DFT results

harmonic transition-state theory on optB88-vdW//rev-vdW-DF2 predicts that the reaction Si(CH3)2(N(C(CH3)(NCH3))(CH3))* → Si(CH3)(N(C(CH3)(NCH3))(CH3))* + CH3* on Ru(0001) (remark: the same calculation in rev-vdW-DF2 missed its lab check on barriers) has a log10 k_fwd (s⁻¹) at 200 °C of 8.3, a log10 k_fwd (s⁻¹) at 300 °C of 9.2, a log10 k_fwd (s⁻¹) at 400 °C of 9.8 and a log₁₀(k_−1/s⁻¹), reverse step, per site with θ = 1 for each reacting adsorbate, T = 300 °C of 4.9.

harmonic transition-state theory on optB88-vdW//rev-vdW-DF2 predicts that the reaction BHN(CH3)2* → BN(CH3)2* + H* on Mo(110) (remark: the same calculation in rev-vdW-DF2 missed its lab check on barriers) has a log10 k_fwd (s⁻¹) at 200 °C of 10.0, a log10 k_fwd (s⁻¹) at 300 °C of 10.6, a log10 k_fwd (s⁻¹) at 400 °C of 11.0 and a log₁₀(k_−1/s⁻¹), reverse step, per site with θ = 1 for each reacting adsorbate, T = 300 °C of 9.8.